Simulation summary

Compound, Case, Functional, Remark, Result
amorphous In-Ga oxide (In:Ga = 1:1), "O atom (bonded to 3 In and 1 Ga; 3.24 Å from the defect) at an O vacancy holding one H (charge -1; as H on metal; the missing O was bonded to 3 In; nearest metals In at 1.7 Å, In at 1.9 Å, In at 2.4 Å, Ga at 3.4 Å and In at 3.4 Å)", DFT-r2SCAN, "such values missed their lab check; a learned potential made the glass; metals trap two of the electrons, and in HSE06 such forms are almost never as stable as charge +1", oxygen-17 quadrupolar coupling C_Q 1.23 MHz; asymmetry parameter of the nuclear quadrupole interaction 0.59
"In-Ga-Zn oxide (amorphous, 1:3:2 metal atomic ratio)", "O atom (bonded to 1 In, 1 Ga and 1 Zn; 3.14 Å from the defect) at interstitial H (charge +1; as a hydroxyl; nearest metals Ga at 2.4 Å, In at 2.7 Å, In at 2.7 Å, Ga at 3.0 Å and Zn at 3.3 Å)", DFT-r2SCAN, such values missed their lab check; a learned potential made the glass, oxygen-17 quadrupolar coupling C_Q 6.12 MHz; asymmetry parameter of the nuclear quadrupole interaction 0.28
"In-Ga-Zn oxide (amorphous, 1:1:2 metal atomic ratio)", "O atom (bonded to 2 In and 2 Zn; 3.01 Å from the defect) at an O vacancy (charge +2; the missing O was bonded to 2 In and 2 Zn; nearest metals Zn at 1.7 Å, In at 2.6 Å, Ga at 3.0 Å, Zn at 3.1 Å and Zn at 3.2 Å)", DFT-r2SCAN, such values missed their lab check; a learned potential made the glass; includes a lasting rearrangement of the glass, oxygen-17 quadrupolar coupling C_Q -1.79 MHz; asymmetry parameter of the nuclear quadrupole interaction 0.81
"a-InGaZnO4 (low density, 4.75 g/cc)", "O atom (bonded to 3 In and 1 Zn; 3.89 Å from the defect) at an O vacancy holding one H (charge -1; as H on metal; the missing O was bonded to 1 In, 1 Ga and 2 Zn; nearest metals Zn at 1.7 Å, Ga at 2.0 Å, Zn at 2.3 Å, In at 2.5 Å and Zn at 3.2 Å)", HSE06 on r²SCAN geometries, "such values missed their lab check; a learned potential made the glass; it may ionize in a larger cell; metals trap two of the electrons, and in HSE06 such forms are almost never as stable as charge +1", oxygen-17 quadrupolar coupling C_Q 4.18 MHz
"In-Ga-Zn oxide (amorphous, 1:1:4 metal atomic ratio)", "O atom (bonded to 2 Ga and 1 Zn; 1.82 Å from the defect) at interstitial H (charge -1; as a hydroxyl; nearest metals Ga at 2.4 Å, Zn at 2.5 Å, Zn at 2.6 Å, Ga at 2.8 Å and Ga at 3.0 Å)", DFT-r2SCAN, "such values missed their lab check; a learned potential made the glass; it may ionize in a larger cell; metals trap two of the electrons, and in HSE06 such forms are almost never as stable as charge +1", oxygen-17 quadrupolar coupling C_Q 4.59 MHz; asymmetry parameter of the nuclear quadrupole interaction 0.46
amorphous In2O3, "O atom (bonded to 4 In; 3.12 Å from the defect) at an O vacancy (charge 0; the missing O was bonded to 4 In; nearest metals In at 2.0 Å, In at 2.0 Å, In at 2.4 Å, In at 2.7 Å and In at 4.0 Å)", LAK on r²SCAN geometries, such values missed their lab check; a learned potential made the glass; it may ionize in a larger cell, oxygen-17 quadrupolar coupling C_Q -1.41 MHz
"In-Ga-Zn oxide (amorphous, 3:1:1 metal atomic ratio)", "O atom (bonded to 1 In, 1 Ga and 1 Zn; 3.15 Å from the defect) at an O vacancy holding one H (charge +1; as H on metal; the missing O was bonded to 2 In and 2 Zn; nearest metals Zn at 2.0 Å, In at 2.1 Å, In at 2.4 Å, Zn at 2.6 Å and Zn at 3.1 Å)", DFT-r2SCAN, such values missed their lab check; a learned potential made the glass, oxygen-17 quadrupolar coupling C_Q 4.43 MHz; asymmetry parameter of the nuclear quadrupole interaction 0.56
a-GaZnO (Ga:Zn = 2:1), "O atom (bonded to 3 Ga at 1.81 to 1.90 Å), pristine, quenched model 1", r²SCAN with semicore states, such values missed their lab check; a learned potential made the glass, oxygen-17 quadrupolar coupling C_Q 6.01 MHz
"In-Ga-Zn oxide (amorphous, 4:1:1 metal atomic ratio)", "O atom (bonded to 2 In and 1 Ga at 1.84 to 2.17 Å), pristine, quenched model 2", DFT-r2SCAN, such values missed their lab check; a learned potential made the glass, oxygen-17 quadrupolar coupling C_Q -3.92 MHz; asymmetry parameter of the nuclear quadrupole interaction 0.72
amorphous In-Ga-Zn oxide (In:Ga:Zn = 2:1:2), "O atom (bonded to 3 In and 1 Ga at 1.90 to 2.24 Å), defect-free, quenched sample 3", DFT-r2SCAN, such values missed their lab check; a learned potential made the glass, oxygen-17 quadrupolar coupling C_Q -1.86 MHz; asymmetry parameter of the nuclear quadrupole interaction 0.54
amorphous In-Ga-Zn oxide (In:Ga:Zn = 1:3:6), "O atom (bonded to 1 In and 3 Zn; 3.40 Å from the defect) at an O vacancy (charge +2; the missing O was bonded to 2 Ga and 2 Zn; nearest metals Zn at 2.4 Å, Ga at 2.4 Å, Zn at 2.5 Å, Ga at 3.0 Å and Zn at 3.1 Å)", LAK on r²SCAN geometries, such values missed their lab check; a learned potential made the glass, oxygen-17 quadrupolar coupling C_Q 2.46 MHz
amorphous form of Ga2O3, "O atom (bonded to 3 Ga; 3.33 Å from the defect) at an O vacancy (charge +2; the missing O was bonded to 3 Ga; nearest metals Ga at 2.1 Å, Ga at 2.4 Å, Ga at 3.0 Å, Ga at 3.2 Å and Ga at 3.5 Å)", HSE06 on r²SCAN geometries, such values missed their lab check; a learned potential made the glass; the structure isn't a minimum in HSE06; includes a lasting rearrangement of the glass, oxygen-17 quadrupolar coupling C_Q 4.80 MHz
a-GaZnO (Ga:Zn = 1:2), "O atom (bonded to 4 Zn; 3.93 Å from the defect) at interstitial H (charge +1; as a hydroxyl; nearest metals Zn at 2.5 Å, Zn at 2.7 Å, Zn at 2.8 Å, Ga at 2.8 Å and Ga at 3.1 Å)", DFT-r2SCAN, such values missed their lab check; a learned potential made the glass; includes a lasting rearrangement of the glass, oxygen-17 quadrupolar coupling C_Q 3.17 MHz; asymmetry parameter of the nuclear quadrupole interaction 0.64
amorphous In-Ga-Zn oxide (In:Ga:Zn = 3:2:1), "O atom (bonded to 2 In and 2 Ga at 1.83 to 2.57 Å), defect-free, quenched sample 2", LAK on r²SCAN geometries, "such values missed their lab check; a learned potential made the glass; the sign means little, as η is near 1", oxygen-17 quadrupolar coupling C_Q -2.67 MHz
"In-Ga-Zn oxide (amorphous, 4:2:3 metal atomic ratio)", "O atom (bonded to 1 In and 2 Ga; 3.24 Å from the defect) at interstitial H (charge +1; as a hydroxyl; nearest metals Zn at 2.4 Å, In at 2.5 Å, Zn at 2.6 Å, In at 2.7 Å and Ga at 3.0 Å)", DFT-r2SCAN, such values missed their lab check; a learned potential made the glass, oxygen-17 quadrupolar coupling C_Q 5.06 MHz; asymmetry parameter of the nuclear quadrupole interaction 0.08
"In-Ga-Zn oxide (amorphous, 2:2:1 metal atomic ratio)", "O atom (bonded to 1 In, 1 Ga and 1 Zn at 1.84 to 2.14 Å), pristine, quenched model 5", LAK on r²SCAN geometries, such values missed their lab check; a learned potential made the glass, oxygen-17 quadrupolar coupling C_Q 3.69 MHz
a-InGaO (In:Ga = 2:1), "O atom (bonded to 1 In and 2 Ga; 3.93 Å from the defect) at interstitial H (charge -1; as a hydroxyl; nearest metals In at 2.4 Å, In at 2.5 Å, In at 2.6 Å, Ga at 2.8 Å and In at 3.1 Å)", LAK on r²SCAN geometries, "such values missed their lab check; a learned potential made the glass; the structure isn't a minimum in HSE06; it may ionize in a larger cell; metals trap two of the electrons, and in HSE06 such forms are almost never as stable as charge +1", oxygen-17 quadrupolar coupling C_Q 3.88 MHz
amorphous In-Zn oxide (In:Zn = 5:1), "O atom (bonded to 3 In; 2.82 Å from the defect) at an O vacancy (charge +2; the missing O was bonded to 3 In; nearest metals In at 2.0 Å, In at 2.3 Å, In at 2.7 Å, In at 3.2 Å and In at 3.3 Å)", HSE06 on r²SCAN geometries, "such values missed their lab check; a learned potential made the glass; the sign means little, as η is near 1", oxygen-17 quadrupolar coupling C_Q 2.87 MHz
"In-Ga-Zn oxide (amorphous, 2:1:1 metal atomic ratio)", "O atom (bonded to 3 In and 1 Zn; 2.65 Å from the defect) at interstitial H (charge +1; as a hydroxyl; nearest metals Zn at 2.3 Å, In at 2.6 Å, In at 2.7 Å, In at 2.9 Å and In at 2.9 Å)", LAK on r²SCAN geometries, such values missed their lab check; a learned potential made the glass, oxygen-17 quadrupolar coupling C_Q -1.90 MHz
amorphous Ga-Zn oxide (Ga:Zn = 1:1), "O atom (bonded to 2 Ga and 2 Zn at 1.85 to 2.12 Å), defect-free, quenched sample 2", HSE06 on r²SCAN geometries, such values missed their lab check; a learned potential made the glass, oxygen-17 quadrupolar coupling C_Q 2.37 MHz
"In-Ga-Zn oxide (amorphous, 5:1:3 metal atomic ratio)", "O atom (bonded to 3 In and 1 Zn; 3.97 Å from the defect) at interstitial H (charge -1; as H on metal; nearest metals Zn at 1.7 Å, In at 1.9 Å, In at 2.9 Å, Zn at 3.1 Å and In at 3.5 Å)", HSE06 on r²SCAN geometries, such values missed their lab check; a learned potential made the glass; usually not the lowest form at this charge; includes a lasting rearrangement of the glass, oxygen-17 quadrupolar coupling C_Q 2.83 MHz
"In-Ga-Zn oxide (amorphous, 2:3:1 metal atomic ratio)", "O atom (bonded to 2 In, 1 Ga and 1 Zn; 3.10 Å from the defect) at interstitial H (charge -1; as a hydroxyl; nearest metals Zn at 2.5 Å, Ga at 2.5 Å, Ga at 2.6 Å, Ga at 2.8 Å and Ga at 3.2 Å)", DFT-r2SCAN, "such values missed their lab check; a learned potential made the glass; metals trap two of the electrons, and in HSE06 such forms are almost never as stable as charge +1", oxygen-17 quadrupolar coupling C_Q -3.31 MHz; asymmetry parameter of the nuclear quadrupole interaction 0.13
a-GaZnO (Ga:Zn = 5:1), "O atom (bonded to 3 Ga at 1.82 to 2.04 Å), pristine, quenched model 2", HSE06 on r²SCAN geometries, such values missed their lab check; a learned potential made the glass, oxygen-17 quadrupolar coupling C_Q 3.73 MHz
"In-Ga-Zn oxide (amorphous, 10:1:1 metal atomic ratio)", "O atom (bonded to 4 In; 2.68 Å from the defect) at an O vacancy holding two H (charge +2; as one H on metal and a hydroxyl; the missing O was bonded to 4 In; nearest metals In at 2.1 Å, In at 2.2 Å, In at 2.3 Å, In at 2.3 Å and In at 3.4 Å)", HSE06 on r²SCAN geometries, such values missed their lab check; a learned potential made the glass, oxygen-17 quadrupolar coupling C_Q -2.11 MHz